| Compound | Method | Remark | Result |
|---|---|---|---|
| gas-phase ligand exchange MgCp2 + AlCl3 → MgCpCl + AlCpCl2 | collision-limit rate theory on r2SCAN-D4//ωB97X-D3(BJ) | not checked against measurements; no saddle was found, and the real rate may be far lower; the pair may be trapped as a complex | log10 of an upper bound on the high-pressure-limit rate coefficient in cm³ molecule⁻¹ s⁻¹ at 100 °C -10.0; log10 of an upper bound on the high-pressure-limit rate coefficient in cm³ molecule⁻¹ s⁻¹ at 200 °C -9.8; log10 of an upper bound on the high-pressure-limit rate coefficient in cm³ molecule⁻¹ s⁻¹ at 300 °C -9.7; log10 of an upper bound on the high-pressure-limit rate coefficient in cm³ molecule⁻¹ s⁻¹ at 400 °C -9.6 |
| the gas-phase oxidative addition Ir(MeCp) + Cl2 → Ir(MeCp)Cl2 | collision theory for hard spheres 5 Å across | not checked against measurements; no saddle was found, and the real rate may be far lower; needs a change of spin, so may be far slower; may be far slower at low pressure | log10 of the upper limit to the high-pressure rate constant (cm³ molecule⁻¹ s⁻¹) for the singlet pathway at 100 °C -9.5; log10 of the upper limit to the high-pressure rate constant (cm³ molecule⁻¹ s⁻¹) for the singlet pathway at 200 °C -9.5; log10 of the upper limit to the high-pressure rate constant (cm³ molecule⁻¹ s⁻¹) for the singlet pathway at 300 °C -9.4; log10 of the upper limit to the high-pressure rate constant (cm³ molecule⁻¹ s⁻¹) for the singlet pathway at 400 °C -9.4 |
| gas-phase formation of MoH<sub>4</sub>Cl and AlH<sub>2</sub>Cl from MoH<sub>3</sub>Cl<sub>2</sub> and AlH<sub>3</sub> via ligand exchange | collision-limit rate theory on CCSD(T)//ωB97X-D3(BJ) | not checked against measurements; no saddle was found, and the real rate may be far lower; the pair may lose H2 instead; one step's saddle wasn't found in DFT; the pair may be trapped as a complex | log10 of an upper bound on the high-pressure-limit rate coefficient in cm³ molecule⁻¹ s⁻¹ at 100 °C -9.4; log10 of an upper bound on the high-pressure-limit rate coefficient in cm³ molecule⁻¹ s⁻¹ at 200 °C -9.3; log10 of an upper bound on the high-pressure-limit rate coefficient in cm³ molecule⁻¹ s⁻¹ at 300 °C -9.3; log10 of an upper bound on the high-pressure-limit rate coefficient in cm³ molecule⁻¹ s⁻¹ at 400 °C -9.3 |
| gas-phase proton-transfer reaction ScHBr<sub>2</sub> + H<sub>2</sub> → ScH<sub>2</sub>Br + HBr | collision-limit rate theory on ωB97M-V//ωB97X-D3(BJ) | this method missed its lab check on rates; no saddle was found, and the real rate may be far lower | log10 of an upper bound on the high-pressure-limit rate coefficient in cm³ molecule⁻¹ s⁻¹ at 100 °C -37.7; log10 of an upper bound on the high-pressure-limit rate coefficient in cm³ molecule⁻¹ s⁻¹ at 200 °C -31.4; log10 of an upper bound on the high-pressure-limit rate coefficient in cm³ molecule⁻¹ s⁻¹ at 300 °C -27.3; log10 of an upper bound on the high-pressure-limit rate coefficient in cm³ molecule⁻¹ s⁻¹ at 400 °C -24.4 |
| gas-phase reaction Al(OH)Cl2 + H2O → Al(OH)2Cl + HCl | collision-limit rate theory on r2SCAN-D4//ωB97X-D3(BJ) | the same calculation in ωB97M-V missed its lab check on rates; no saddle was found, and the real rate may be far lower | log10 of an upper bound on the high-pressure-limit rate coefficient in cm³ molecule⁻¹ s⁻¹ at 100 °C -12.2; log10 of an upper bound on the high-pressure-limit rate coefficient in cm³ molecule⁻¹ s⁻¹ at 200 °C -11.6; log10 of an upper bound on the high-pressure-limit rate coefficient in cm³ molecule⁻¹ s⁻¹ at 300 °C -11.2; log10 of an upper bound on the high-pressure-limit rate coefficient in cm³ molecule⁻¹ s⁻¹ at 400 °C -10.9 |